First-principles data

LAK on r2SCAN geometries predicts that a Zn atom (bonded to 4 O; 3.95 Å from the defect) at an O vacancy (charge 0; the missing O was bonded to 2 In and 2 Zn; nearest metals Zn at 1.7 Å, In at 1.9 Å, In at 2.1 Å, Zn at 2.6 Å and Zn at 3.2 Å) in amorphous InGaZnO4 (cooled at 270 K/ps) (remark: such values missed their lab check; a learned potential made the glass) has a ⁶⁷Zn NMR quadrupolar coupling parameter C_Q of 31.1 MHz.